Calculated properties

According to r2SCAN+rVV10, ordered Mg0.5Zn0.5In2O4 in F-43m (-1.5% [111] uniaxial strain) has a calculated energy gap of 2.22 eV.
At the GFN1-xTB (tight binding) level, ordered Ga0.6Al0.4As0.8Sb0.2 in R3m shows a lowest optical-branch frequency at the BZ center (negative for an imaginary mode) of 22.64 cm^-1.
According to PET-OMAD-S (machine-learned potential), Hg2Zn4SeTe5 in P3m1 has a formation energy per atom of -0.32 eV/atom.
According to HISS, Cu3Sn in P63/mmc (+3% isotropic strain within the (11-20) plane) has a calculated energy gap of 0.00 eV. As measured, unstrained Cu3Sn (phase not stated) has a band gap of 0 eV (a metal, no gap).
At the rev-vdW-DF2 level, AlBN2 in Cm (+1.5% isotropic strain within the (001) plane) shows a strain-induced change in total energy of 6.229 meV/atom and an average in-plane stress (tensile positive) of 7.340 GPa.
At the MACE-MPA-0 (machine-learned potential) level, Cs2Hg3Pb2S8 in P-1 shows a V/N of 32.4 Å³/atom.
According to PET-OMat-S (machine-learned potential), Hf4GeSn3 in P-43m (on the lattice of Pb4GeSn3) has a lowest optical-branch frequency at the BZ center (negative for an imaginary mode) of 32.20 cm^-1.
According to HSE06, ordered In0.8Al0.2P0.2As0.8 in Imm2 (+3% [100] uniaxial strain) has a maximum first-shell As–neighbour separation r_max of 2.656 Å and an average Poisson strain of -0.805 %.
According to r²SCAN, ordered Hf0.5Zr1.5Ag in P4mm has a mean density of states in a window of roughly ±0.2 eV centred on EF of 0.503 states/eV per atom.
According to PET-OMAD-S (machine-learned potential), Sc4SiSe3 in I4/mmm (-1% [100] uniaxial strain) (remark: without LO-TO splitting) has a highest-frequency Γ mode without LO–TO splitting of 366 cm^-1.
At the WC level, Hf6NiGe2 in P-62m shows a calculated energy gap of 0.00 eV.
At the PBEsol level, Ti2Fe3P2 in R3m shows a formation energy per atom of -0.84 eV/atom.